- a Si dangling bond (backed by two C and one N) near the interface of nitrided SiO2 on 4H-SiC(11-20), 0.6 Å into the 4H-SiC from interface 1, total charge 0, reaction: Si• + H2O → Si-OH + H: r2SCAN+rVV10 (remark: one path at one site in one model; an end point may not be fully relaxed; the path dips below its end; not checked against measurements) reaction energy (final less initial state) -0.02 eV
- near-interface Si dangling bond with three Si back-bonds at Al2O3/Si(001), 0.9 Å into the Si from interface 1, the upper (001) face of Si against Al2O3, total charge 0, reaction: Si-H + H′2 → Si-H′ + HH′: HSE06 hybrid DFT (remark: one path at one site in one model; this method missed its lab check) reaction energy (final less initial state) 0.00 eV
- singly coordinated O bonded to one Hf near the a-HfO2/monolayer WS2 interface, 1.4 Å into the amorphous HfO2 from interface 1, total charge 0, reaction: O-H + H′2 → O-H′ + HH′: RPBE (remark: one path at one site in one model; not checked against measurements) reaction energy (final less initial state) 0.08 eV
- non-defect Zn-O bond near the interface of a-InGaZn4O7 covered by a-Al2O3, 0.1 Å into the amorphous InGaZn4O7 from interface 2, total charge 0, reaction: Zn-O + H2O → Zn-OH + H-O: HSE06 hybrid DFT (remark: one path at one site in one model; the bonds that change differ from those named; an end point may not be fully relaxed; the path dips below its end; not checked against measurements) reaction energy (final less initial state) 0.45 eV
- a Si dangling bond (backed by three N) near the interface of Si3N4 on the polar faces of GaN, 5.1 Å into the amorphous Si3N4 from interface 2, the N face, (000-1), of GaN against Si3N4, total charge 0, reaction: Si• + HF → Si-F + H: HSE06 hybrid DFT (remark: one path at one site in one model; the start was held apart, and is no minimum; the path dips below its start; not checked against measurements) reaction energy (final less initial state) -0.21 eV
- a Si dangling bond (backed by three O) near the interface of SiO2 on Si(110), 4.3 Å into the amorphous SiO2 from interface 2, total charge 0, reaction: Si• + H2 → Si-H + H: HISS (remark: one path at one site in one model; the reactants have a lower arrangement; the products have a lower arrangement; the same calculation in HSE06 missed its lab check) reaction energy (final less initial state) 0.09 eV
- an N dangling bond (backed by two Si and one Ga) near the interface of Si3N4 on the polar faces of Al0.25Ga0.75N, 1.1 Å into the amorphous Si3N4 from interface 1, the metal face, (0001), of Al0.25Ga0.75N against Si3N4, total charge 0, reaction: N-H + H′2 → N-H′ + HH′: r2SCAN meta-GGA (remark: one path at one site in one model; an end point may not be fully relaxed; the path dips below its start; not checked against measurements) reaction energy (final less initial state) -0.20 eV
- Si dangling bond back-bonded to two Si and one O near the interface of the HfO2/SiO2/Si(001) stack, 0.6 Å into the Si from interface 1, the upper (001) face of Si against SiO2, total charge 0, reaction: Si-H + H′2 → Si-H′ + HH′: HISS (remark: one path at one site in one model; the same calculation in HSE06 missed its lab check) reaction energy (final less initial state) -0.42 eV
- a Si dangling bond (backed by three O) near the interface of SiO2 on Si0.75Ge0.25(110) strained to Si, 4.3 Å into the amorphous SiO2 from interface 2, total charge 0, reaction: Si• + H2 → Si-H + H: r2SCAN+rVV10 (remark: one path at one site in one model; the reactants have a lower arrangement; the products have a lower arrangement; the same calculation in HSE06 missed its lab check) reaction energy (final less initial state) 0.17 eV
- a regular Al-O bond near the interface of amorphous Al2O3 on amorphous InGaZnO4, 0.3 Å into the amorphous InGaZnO4 from interface 1, total charge 0, reaction: among the atoms of Al-O + HF, a step that breaks In-O, In-O, In-O, In-O, In-O, O-Al and O-H and forms In-F, In-O, In-O, In-O, In-O, O-Al and O-H: r2SCAN+rVV10 (remark: one path at one site in one model; may include a change elsewhere in the stack; not checked against measurements) reaction energy (final less initial state) 0.23 eV
- Ga dangling bond back-bonded to three N atoms near the interface of SiO2 on the polar faces of GaN, 0.7 Å into the GaN from interface 1, the Ga face, (0001), of GaN against SiO2, total charge 0, reaction: among the atoms of Ga• + HF, a step that breaks N-Ga, Ga-F and O-H and forms Ga-H, Ga-F and Ga-O: r2SCAN meta-GGA (remark: one path at one site in one model; not checked against measurements) reaction energy (final less initial state) 1.19 eV
- an O vacancy near the interface of Al2O3 on cation-terminated In0.5Ga0.5As(001), 2.0 Å into the amorphous Al2O3 from interface 1, the upper cation-terminated (001) face of In0.5Ga0.5As against Al2O3, total charge +1, reaction: H in the O vacancy → the vacancy + H on a nearby anion: HISS (remark: one path at one site in one model; the reactants have a lower arrangement; the products have a lower arrangement; not checked against measurements) reaction energy (final less initial state) 0.41 eV
- near-interfacial V_O in an amorphous SiO2/InGaZnO4 bilayer, both layers amorphous, 0.1 Å into the amorphous SiO2 from interface 2, total charge +2, reaction: H in the O vacancy + H on a nearby anion → the vacancy + H2: r2SCAN meta-GGA (remark: one path at one site in one model; not checked against measurements) reaction energy (final less initial state) 1.86 eV
- near-interface Si dangling bond with three Si back-bonds at HfO2/Si(001), 0.7 Å into the Si from interface 2, the lower (001) face of Si against HfO2, total charge 0, reaction: Si• + H2O → Si-OH + H: HSE06 hybrid DFT (remark: one path at one site in one model; the molecule starts bonded to another atom; the released atom ends up bonded, not free; an end point may not be fully relaxed; the path dips below its end; not checked against measurements) reaction energy (final less initial state) -0.34 eV
- a regular Al-O bond near the interface of amorphous Al2O3 on β-Ga2O3(-201), 1.7 Å into the amorphous Al2O3 from interface 1, total charge 0, reaction: among the atoms of Al-O + H2, a step that breaks Al-O and forms Al-H: r2SCAN+rVV10 (remark: one path at one site in one model; an end point may not be fully relaxed; the path dips below its start; not checked against measurements) reaction energy (final less initial state) -0.16 eV
- near-interfacial V_O in an amorphous HfO2/SiO2 bilayer, both layers amorphous, 2.0 Å into the amorphous HfO2 from interface 1, total charge 0, reaction: among the atoms of the O vacancy + H2, a step that breaks Hf-H, Hf-O, Hf-H, Hf-O, Hf-O and Hf-H and forms Hf-O, Hf-H, Hf-O, Hf-O, Hf-O, Hf-O, Hf-H, Hf-H and O-Si: RPBE (remark: one path at one site in one model; may include a change elsewhere in the stack; the start was held apart, and is no minimum; the start differs between HSE06 and r2SCAN; not checked against measurements) reaction energy (final less initial state) -1.33 eV
- an N dangling bond (backed by three Ga) near the interface of Al2O3 on GaN(0001), 1.1 Å into the GaN from interface 2, the N face, (000-1), of GaN against Al2O3, total charge 0, reaction: among the atoms of N• + H2, a step that breaks N-H and forms N-H: HISS (remark: one path at one site in one model; the dangling bond's spin starts on another atom; not checked against measurements) reaction energy (final less initial state) 0.00 eV
- non-defect Ge–Ge bond near the interface of Ge(001) covered by GeO2, 1.1 Å into the Ge from interface 1, total charge 0, reaction: among the atoms of Ge-Ge + NH3, a step that breaks Ge-Ge, Ge-Ge, Ge-N and N-H and forms Ge-H, Ge-N and Ge-H: r2SCAN+rVV10 (remark: one path at one site in one model; not checked against measurements) reaction energy (final less initial state) 2.59 eV
- threefold-coordinated N with a dangling bond (bonded to three Ga) near the Al2SiO5/GaN(0001) interface, 1.1 Å into the GaN from interface 2, the N face, (000-1), of GaN against Al2SiO5, total charge 0, reaction: among the atoms of N• + H2, a step that breaks N-H and forms N-H: RPBE (remark: one path at one site in one model; not checked against measurements) reaction energy (final less initial state) 0.00 eV
- an O vacancy near the interface of amorphous HfO2 on amorphous InGaZn4O7, 2.9 Å into the amorphous InGaZn4O7 from interface 2, total charge +1, reaction: H in the O vacancy → the vacancy + H on a nearby anion: HISS (remark: one path at one site in one model; an end point may not be fully relaxed; may include a change elsewhere in the stack; not checked against measurements) reaction energy (final less initial state) 0.52 eV
- a regular Al-O bond near the interface of amorphous Al2O3 on amorphous SiO2, 0.6 Å into the amorphous Al2O3 from interface 1, total charge 0, reaction: Al-O + H2O → Al-OH + H-O: RPBE (remark: one path at one site in one model; the bonds that change differ from those named; an end point may not be fully relaxed; the path dips below its end; not checked against measurements) reaction energy (final less initial state) 0.55 eV
- Si4O5N2 on a Si(001) substrate, Si dangling bond (backed by three Si, a model of the Pb1 centre) near the interface, 1.0 Å into the Si from interface 2, total charge 0, reaction: among the atoms of Si-F + H2O, a step that breaks Si-F and Si-O and forms Si-O and Si-F: r2SCAN+rVV10 (remark: one path at one site in one model; not checked against measurements) reaction energy (final less initial state) 0.80 eV
- regular O atom near the a-Al2O3/a-InGa3Zn2O8 interface, 0.8 Å into the amorphous InGa3Zn2O8 from interface 2, total charge +1, reaction: O-H → H on another O, sought towards the channel's middle: HISS (remark: one path at one site in one model; an end point may not be fully relaxed; the path dips below its start; the reactants have a lower arrangement; not checked against measurements) reaction energy (final less initial state) -0.35 eV
- near-interfacial V_O in an amorphous La2O3/SiO2 bilayer, both layers amorphous, 1.8 Å into the amorphous La2O3 from interface 1, total charge 0, reaction: the O vacancy + H2 → 2 H on its cations: HSE06 hybrid DFT (remark: one path at one site in one model; the products have a lower arrangement; not checked against measurements) reaction energy (final less initial state) -2.45 eV
- Ga dangling bond back-bonded to three N atoms near the interface of SiO2 on the polar faces of Al0.25Ga0.75N, 0.6 Å into the Al0.25Ga0.75N from interface 1, the metal face, (0001), of Al0.25Ga0.75N against SiO2, total charge 0, reaction: Ga• + H2O → Ga-OH + H: RPBE (remark: one path at one site in one model; the released atom ends up bonded, not free; may include a change elsewhere in the stack; the reactants have a lower arrangement; the products have a lower arrangement; not checked against measurements) reaction energy (final less initial state) 1.43 eV
- Si dangling bond back-bonded to one Ge, one O and one Si near the interface of HfO2/SiO2 on Si0.75Ge0.25(001) pseudomorphically strained to Si, 0.6 Å into the Si0.75Ge0.25 from interface 1, the upper (001) face of Si0.75Ge0.25 against SiO2, total charge -1, reaction: Si-H + H in a bond of the channel → bare Si + H2: r2SCAN meta-GGA (remark: one path at one site in one model; the bonds that change differ from those named; an end point may not be fully relaxed; the path dips below its end; the same calculation in HSE06 missed its lab check) reaction energy (final less initial state) -0.99 eV
- non-defect Ga-O bond near the interface of a-InGa3Zn2O8 covered by a-HfO2, 1.6 Å into the amorphous InGa3Zn2O8 from interface 2, total charge 0, reaction: among the atoms of Ga-O + H2, a step that breaks Ga-O, In-O, In-O, Hf-O, Hf-H and H-H and forms In-H, O-Hf and O-H: RPBE (remark: one path at one site in one model; the reactants have a lower arrangement; the products have a lower arrangement; not checked against measurements) reaction energy (final less initial state) 1.18 eV
- a regular Hf-O bond near the interface of amorphous HfO2 on amorphous In3GaZn2O8, 1.7 Å into the amorphous HfO2 from interface 1, total charge 0, reaction: among the atoms of Hf-O + H2, a step that breaks Zn-O and H-H and forms In-H, Zn-O and O-H: HISS (remark: one path at one site in one model; not checked against measurements) reaction energy (final less initial state) -0.23 eV